Relaxed structures from a DFT study of the aqueous cleavage of the Ge-Ge bond of Ge(OGeH3)(GeH3)2-GeH3 (a cluster model of germanium under its native oxide) by HF; 3 further explicit waters

They can include metastable forms and fragments. Learned potentials proposed many of the starting structures.

The reactants' complex (1 F, 5 Ge, 19 H and 4 O atoms, singlet), relaxed in B3LYP-D4 in a continuum of water:
29
pbc="F F F"
Ge -0.848 1.368 -2.39
O -0.273 0.56 -0.854
Ge -0.486 -1.245 -0.46
Ge 0.688 -2.488 -2.21
Ge 0.575 -1.483 1.729
Ge -2.9 -1.64 -0.377
F 2.281 1.667 3.982
O 2.31 1.253 -0.289
O 1.481 2.628 1.909
O -1.1 1.97 1.343
H -2.368 1.16 -2.472
H -0.457 2.84 -2.203
H -0.11 0.698 -3.56
H -0.094 -2.466 -3.538
H 0.861 -3.954 -1.764
H 2.082 -1.869 -2.442
H -0.111 -0.578 2.771
H 2.071 -1.118 1.656
H 0.445 -2.951 2.185
H -3.177 -2.987 0.32
H -3.513 -1.682 -1.791
H -3.58 -0.513 0.427
H 1.939 2.057 3.107
H 1.39 0.983 -0.539
H 2.727 0.433 0.016
H 0.511 2.448 1.796
H 1.89 2.158 1.135
H -0.849 1.454 0.535
H -1.385 1.297 1.98

The products' complex (1 F, 5 Ge, 19 H and 4 O atoms, singlet), relaxed in B3LYP-D4 in a continuum of water:
29
pbc="F F F"
Ge 0.336 -0.218 2.778
O -0.04 -0.053 0.996
Ge 0.26 -1.212 -0.348
Ge -0.176 -0.053 -2.464
Ge 2.201 -2.661 0.054
Ge 2.866 1.829 0.104
F -1.162 -2.354 -0.128
O -3.494 1.244 -1.18
O -1.494 2.165 0.435
O -3.788 -1.383 -0.302
H 1.627 -1.042 2.895
H -0.866 -0.925 3.423
H 0.498 1.228 3.262
H 0.978 -0.383 -3.426
H -1.506 -0.566 -3.042
H -0.242 1.459 -2.212
H 2.498 -3.405 -1.26
H 1.857 -3.668 1.165
H 3.408 -1.803 0.46
H 1.666 2.783 0.212
H 4.131 2.634 -0.249
H 3.077 1.105 1.443
H -2.769 1.608 -0.61
H -3.12 1.23 -2.074
H 2.603 0.793 -1.003
H -1.838 2.467 1.289
H -3.681 -0.459 -0.626
H -2.877 -1.726 -0.237
H -0.951 1.363 0.647

An intermediate (1 F, 5 Ge, 19 H and 4 O atoms, singlet), relaxed in B3LYP-D4 in a continuum of water:
29
pbc="F F F"
Ge -2.844 0.553 -1.346
O -1.101 0.163 -0.881
Ge 0.258 1.384 -0.714
Ge 2.36 0.128 -0.817
Ge -0.396 3.142 0.867
Ge 0.984 -0.051 3.011
F 0.133 2.182 -2.347
O -0.968 -1.588 1.065
O 0.317 -3.443 -0.187
O -0.171 -1.99 -2.426
H -3.152 1.934 -0.752
H -2.894 0.538 -2.879
H -3.651 -0.581 -0.706
H 2.272 -1.105 0.09
H 2.567 -0.293 -2.284
H 3.499 1.057 -0.365
H -1.303 4.142 0.127
H 0.871 3.851 1.369
H -1.153 2.492 2.034
H 1.746 1.154 2.31
H 2.276 -0.751 3.62
H 0.559 0.737 4.324
H -0.509 -1.2 -1.945
H -1.072 -0.909 0.319
H -0.437 -2.361 0.648
H -0.32 -1.104 1.783
H 1.26 -3.407 0.036
H 0.241 -2.998 -1.073
H 0.628 -1.677 -2.879

An intermediate (1 F, 5 Ge, 19 H and 4 O atoms, singlet), relaxed in B3LYP-D4 in a continuum of water:
29
pbc="F F F"
Ge -0.365 3.419 0.358
O -0.76 1.648 0.581
Ge 0.786 -0.324 0.766
Ge -1.275 -1.488 1.39
Ge 1.803 0.885 2.633
Ge 1.543 0.357 -1.459
F 1.886 -1.906 0.804
O -1.105 -1.68 -2.462
O -2.293 0.582 -1.396
O 0.61 -3.401 -1.092
H -1.52 4.035 -0.448
H -0.27 3.979 1.783
H 0.976 3.514 -0.386
H -2.081 -2.033 0.2
H -0.862 -2.679 2.283
H -2.176 -0.547 2.213
H 2.995 0.084 3.196
H 0.772 1.099 3.76
H 2.308 2.266 2.168
H 0.478 1.128 -2.254
H 2.772 1.275 -1.274
H 1.99 -0.882 -2.26
H -0.595 -1.42 -3.244
H -1.348 1.312 -0.145
H -0.491 -2.253 -1.942
H -3.133 0.271 -1.028
H -1.847 -0.234 -1.732
H 0.076 -4.058 -0.621
H 1.127 -2.948 -0.39
